1. amorphous InGaZnO4 cooled from the melt at 270 K/ps, O atom (bonded to 2 In, 1 Ga and 1 Zn; to 2 In and 1 Ga without the defect; 3.14 Å from the defect) at an O vacancy (charge +2; the missing O was bonded to 1 Ga and 2 Zn; nearest metals Ga at 2.0 Å, Ga at 3.0 Å, Zn at 3.0 Å, Zn at 3.0 Å and Ga at 3.1 Å): r²SCAN (remark: such values missed their lab check; a learned potential made the glass; includes a lasting rearrangement of the glass) ¹⁷O NMR quadrupolar coupling parameter C_Q -3.05 MHz, asymmetry parameter η of the electric field gradient tensor 0.85